Calculated properties

1. Ta(CH3)(ads) on TaSi2(10-12) with Si termination: rev-vdW-DF2 d_min(Ta–Si), adsorbate Ta to surface Si 2.56 angstrom, shortest tantalum-tantalum bond from adsorbate to surface 3.15 angstrom, Ta–C bond length in the adsorbate 2.16 angstrom, longest intra-adsorbate C-H bond length 1.11 angstrom
2. TaF5 adsorbed on the clean Si-Co-Si-terminated CoSi2(111) surface, coverage 0.91 per nm², intact: r2SCAN+rVV10 (remark: partly dissociated, with a bond stretched by over 18%) d_min(Ta_ads-Si_surf) 3.11 angstrom, d_min(Ta_ads-Co_surf) 2.48 angstrom, d_min(F_ads-Si_surf) 1.69 angstrom, largest change in d(Ta–F) from the free to the adsorbed molecule 0.467 angstrom